DFT results

* PtCo₄Ni₃ (Pmm2), biaxially strained by +2% in the (010) plane: HSE06 hybrid DFT (remark: doubtful: the cells may be in different spin or electronic states, so their differences needn't come from the stated change) electronic density of states near the Fermi level (within about 0.2 eV) 0.319 states/eV per atom, spin polarization around the Fermi energy -33.29 %, maximum spin magnetic moment on a single atom 2.198 μB
* Mn₂IrCo₂PdGa₂ (P4̄m2), at p = 2 GPa: optB86b-vdW electronic density of states near the Fermi level (within about 0.2 eV) 0.364 states/eV per atom, spin polarization around the Fermi energy 62.35 %, maximum spin magnetic moment on a single atom 3.242 μB
* NbZnNO (P4/nmm): HSE06 hybrid DFT computed band-gap energy 0.0 eV
* HfMo2O8 (P-3m1): sX-LDA computed band-gap energy 4.6 eV